At the r2SCAN level, N diffusion along the coincidence interface of Ir(111) with O-terminated α-quartz SiO2(0001) (matched at 13:4 surface cells, rotated by 13.9°, SiO2 strained by -0.4% and -0.4%) (remark: this method missed its lab check; an idealized interface; some host atoms leave their sites in the lowest form) shows a ΔE(N_i) relative to the most stable N state there of 0.00 eV.